Computed values

compound & symmetry & system & functional & result \\
\hline
ordered Zr$_{0.25}$Ti$_{0.75}$S$_{1.75}$Se$_{0.25}$ & P3m1 & at the lattice parameters of ZrSn$_{3}$S$_{7}$Se & rVV10 & minimum optical phonon frequency ω$_{min}$ at the Γ point (imaginary modes negative) -123.8 cm⁻¹ \\
Au1 Hf1 In1 Zn1 & F$\bar{4}$3m & - & PBEsol & minimum optical phonon frequency ω$_{min}$ at the Γ point (imaginary modes negative) 91.13 cm⁻¹; average distance an electron travels between collisions at room temperature 5.189 nm \\
ordered MgTe$_{0.25}$Se$_{0.75}$ & Pm$\bar{3}$m & +1% biaxial strain parallel to (111) & PET-OMat-S (machine-learned potential) & minimum optical phonon frequency ω$_{min}$ at the Γ point (imaginary modes negative) 49.40 cm⁻¹ \\
K2AlH5 & P4/mmm & - & HSE06 & minimum optical phonon frequency ω$_{min}$ at the Γ point (imaginary modes negative) 97.72 cm⁻¹ \\
Ag2 Ge1 Mg1 Te4 & I$\bar{4}$2m & - & PBEsol & minimum optical phonon frequency ω$_{min}$ at the Γ point (imaginary modes negative) 27.39 cm⁻¹ \\
Au1 Cu1 Lu2 & Fm$\bar{3}$m & at the lattice parameters of Y$_{2}$CuAu & r²SCAN & minimum optical phonon frequency ω$_{min}$ at the Γ point (imaginary modes negative) 52.66 cm⁻¹ \\
MoWAl & Fmm2 & - & PBEsol & minimum optical phonon frequency ω$_{min}$ at the Γ point (imaginary modes negative) 102.6 cm⁻¹; total EPC strength λ 0.817; average distance an electron travels between collisions at room temperature 3.022 nm \\
Bi2 Ge1 S1 & I$\bar{4}$2d & at the lattice parameters of Tl$_{2}$GeS & PET-MAD-S 1.6 (machine-learned potential) & minimum optical phonon frequency ω$_{min}$ at the Γ point (imaginary modes negative) -146.0 cm⁻¹ \\
Cu3Au-type TiIr$_{3}$ & - & +2% biaxial strain parallel to (001) & HSE06 & minimum optical phonon frequency ω$_{min}$ at the Γ point (imaginary modes negative) 122.4 cm⁻¹ \\
F1 Ge1 H6 N1 & R3m & - & PBEsol+D3 & minimum optical phonon frequency ω$_{min}$ at the Γ point (imaginary modes negative) -192.4 cm⁻¹ \\
Ta2Nb2AsP3 & Pmm2 & - & PBEsol & minimum optical phonon frequency ω$_{min}$ at the Γ point (imaginary modes negative) 78.22 cm⁻¹ \\
In2 Pt3 Sr1 & P6/mmm & - & PBEsol & minimum optical phonon frequency ω$_{min}$ at the Γ point (imaginary modes negative) -52.39 cm⁻¹ \\
Ag1 Sc1 Se2 & P$\bar{4}$2$_{1}$m & - & LDA & minimum optical phonon frequency ω$_{min}$ at the Γ point (imaginary modes negative) 52.31 cm⁻¹ \\
Ge4Si3C & Pm & - & PET-OMat-S (machine-learned potential) & minimum optical phonon frequency ω$_{min}$ at the Γ point (imaginary modes negative) 41.20 cm⁻¹ \\
Cu4 Sc3 Y1 & P4/mmm & - & SevenNet-0 (machine-learned potential) & minimum optical phonon frequency ω$_{min}$ at the Γ point (imaginary modes negative) 53.09 cm⁻¹ \\
Lu1 Nb1 Si1 & P4/nmm & - & PBEsol & minimum optical phonon frequency ω$_{min}$ at the Γ point (imaginary modes negative) 93.89 cm⁻¹ \\
Ca1 Pt1 Sn1 & P4/nmm & - & HSE06 & minimum optical phonon frequency ω$_{min}$ at the Γ point (imaginary modes negative) -29.50 cm⁻¹ \\
Au4 O3 & I4$_{1}$/amd & - & MACE-MPA-0 (machine-learned potential) & minimum optical phonon frequency ω$_{min}$ at the Γ point (imaginary modes negative) 34.61 cm⁻¹ \\
ordered Mg$_{0.2}$Hg$_{0.8}$S$_{0.6}$Te$_{0.4}$ & I$\bar{4}$m2 & - & PBEsol & minimum optical phonon frequency ω$_{min}$ at the Γ point (imaginary modes negative) 19.51 cm⁻¹; average κ$_{L}$ at room temperature 0.586 W m-1 K-1; phonon thermal conductivity perpendicular to the c-axis at room temperature 0.667 W m-1 K-1; average κ$_{L}$ at room temperature (isotopically pure) 0.587 W m-1 K-1 \\
C1 Se2 & Cmce & pressurized to 6 GPa & PBEsol+D3(BJ) & minimum optical phonon frequency ω$_{min}$ at the Γ point (imaginary modes negative) 69.24 cm⁻¹ \\
ordered AgAlS$_{0.5}$Se$_{1.5}$ & C2 & +1.2% uniaxial strain parallel to [100] & r²SCAN & minimum optical phonon frequency ω$_{min}$ at the Γ point (imaginary modes negative) 27.62 cm⁻¹; mean electronic dielectric constant ε$_{∞}$ 5.898; n$_{avg}$ (long-wavelength limit, mean over directions) 2.429 \\
ordered Ba$_{0.5}$Ca$_{0.5}$S & R$\bar{3}$m & +0.8% biaxial strain parallel to (0001) & PBEsol & minimum optical phonon frequency ω$_{min}$ at the Γ point (imaginary modes negative) 106.4 cm⁻¹ \\
Mo1 Nb5 & Cmmm & -1.2% uniaxial strain parallel to [010] & MACE-MPA-0 (machine-learned potential) & minimum optical phonon frequency ω$_{min}$ at the Γ point (imaginary modes negative) 120.8 cm⁻¹ \\
Cu2 In1 P1 Se4 & I$\bar{4}$2m & - & PBEsol & minimum optical phonon frequency ω$_{min}$ at the Γ point (imaginary modes negative) 35.44 cm⁻¹ \\